r²SCAN run on monoclinic Cu2KP2Rb3 in Pm, monoclinic, neutral Rb vacancy (site 2 of 3), periodic cell with 32 atoms finished: avg. 1NN radial relaxation around the defect (+ outward, − inward) = -0.084 Å, largest host-atom relaxation distance = 0.666 Å
r²SCAN run on monoclinic AuPd4Pt3 in C2/m, monoclinic, neutral Au antisite on the Pd site (next to 3 Au, 4 Pd and 5 Pt), periodic cell with 32 atoms finished: avg. 1NN radial relaxation around the defect (+ outward, − inward) = 0.017 Å, largest host-atom relaxation distance = 0.024 Å
r²SCAN run on rhombohedral C2N2TaZr3 in R-3m, rhombohedral, neutral C vacancy, periodic cell with 32 atoms finished: avg. 1NN radial relaxation around the defect (+ outward, − inward) = 0.070 Å, largest host-atom relaxation distance = 0.088 Å
r²SCAN run on trigonal CdGa2O6Si in P-3m1, trigonal, neutral Cd vacancy, periodic cell with 40 atoms finished: avg. 1NN radial relaxation around the defect (+ outward, − inward) = -0.041 Å, largest host-atom relaxation distance = 0.070 Å
r²SCAN run on tetragonal Cr2Pd9Sb in P4/mmm, tetragonal, neutral Pd vacancy (site 1 of 4), periodic cell with 24 atoms finished: avg. 1NN radial relaxation around the defect (+ outward, − inward) = -0.046 Å, largest host-atom relaxation distance = 0.080 Å
r²SCAN run on tetragonal CdHgSe2 in I-42d, tetragonal, neutral Hg vacancy, periodic cell with 32 atoms finished: avg. 1NN radial relaxation around the defect (+ outward, − inward) = -0.213 Å, largest host-atom relaxation distance = 0.220 Å
r²SCAN run on tetragonal Nb7Ta in I4/mmm, tetragonal, neutral Nb vacancy (site 1 of 3), periodic cell with 32 atoms finished: avg. 1NN radial relaxation around the defect (+ outward, − inward) = -0.041 Å, largest host-atom relaxation distance = 0.051 Å
r²SCAN run on triclinic As3GaIn3P in P1, triclinic, neutral In antisite on the P site, periodic cell with 32 atoms finished: avg. 1NN radial relaxation around the defect (+ outward, − inward) = 0.174 Å, largest host-atom relaxation distance = 0.268 Å